{"formula": "Mn2GaO6", "sg": "Pnma", "xc": "DFT-r2SCAN", "V/N [Å3/atom]": 10.1}